First-principles data

VCo$_2$B (Pnma) by r2SCAN -> magnetic moment per atom 0.0 μB per atom
CsCaI$_3$ (I4/mcm) by r2SCAN+rVV10 -> magnetic moment per atom 0.0 μB per atom
MgTiRuSn (F-43m) by r2SCAN -> magnetic moment per atom 0.0 μB per atom
HF (Cmc2$_1$) by r2SCAN -> magnetic moment per atom 0.0 μB per atom
RuIrP (F-43m) by PBEsol -> magnetic moment per atom 0.0 μB per atom
Cs4Pd7H4 (P-3m1) by r2SCAN -> magnetic moment per atom 0.0 μB per atom
Fe2Si (P-3m1) by r2SCAN -> magnetic moment per atom 0.0 μB per atom
Ca3Ga2Si3O12 (Ia-3d) by r2SCAN -> magnetic moment per atom 0.0 μB per atom
BaSrPb (Pnma) by HSE06 -> magnetic moment per atom 0.0 μB per atom
RbBH4 (P42/nmc) by r2SCAN -> magnetic moment per atom 0.0 μB per atom
ScRuP (Pnma) by r2SCAN -> magnetic moment per atom 0.0 μB per atom
Mg2RhAl (F-43m) by PBEsol -> magnetic moment per atom 0.0 μB per atom
Ca$_3$(PO$_4$)$_2$ (R$\bar{3}$m) by r2SCAN -> magnetic moment per atom 0.0 μB per atom
HfSiO$_4$ (I4$_1$/amd) by r2SCAN+rVV10 -> magnetic moment per atom 0.0 μB per atom
PrRhSn (P-62m) by r2SCAN+rVV10 (remark: 4f moments left out) -> magnetic moment per atom 0.0 μB per atom
Mg$_2$PdAl (P6$_3$/mmc) by PBEsol -> magnetic moment per atom 0.0 μB per atom
ZnInGaSe$_4$ (R3m) by r2SCAN -> magnetic moment per atom 0.0 μB per atom
KMgH$_2$F (P4/mmm) by r2SCAN+rVV10 -> magnetic moment per atom 0.0 μB per atom
PbTeI$_6$ (R$\bar{3}$) by rev-vdW-DF2 -> magnetic moment per atom 0.0 μB per atom
RbPt2S3 (R-3m) by r2SCAN -> magnetic moment per atom 0.0 μB per atom
AgReO4 (P42/m) by r2SCAN -> magnetic moment per atom 0.0 μB per atom
CuAl (Pm$\bar{3}$m) by PBEsol -> magnetic moment per atom 0.0 μB per atom
Cs2Te3 (Immm) by r2SCAN+rVV10 -> magnetic moment per atom 0.0 μB per atom
La$_3$CuCl$_3$ (Pm$\bar{3}$m) by r2SCAN+rVV10 -> magnetic moment per atom 0.0 μB per atom